Simulation summary

r2SCAN run on Al9ScZr2 (P-3m1) finished: bulk modulus = 106 GPa